First-principles data

According to DFT (r2SCAN), ruthenium aluminide [Pm$\bar{3}$m] (under uniaxial compression along [111], all other stress components relaxed) has a distance between the Ru-Al neighbours that the load stretches most (at 10% compressive strain) of 2.612 Å.